Calculated properties

| compound | space group | system | method | remark | classical hole capture barrier at charge -3 from the configuration coordinate diagram [eV] |
|---|---|---|---|---|---|
| monoclinic hafnium(IV) oxide | #14 | hafnium-site rhodium, spin-polarized, total moment 1 μB at charge state -2 and 0 μB at charge state -3, not the lowest-energy structure but a metastable one at charge state -2 | r²SCAN | the host also self-traps holes; from an extrapolated curve; such barriers missed their lab check, and real ones can be far lower | 1.91 |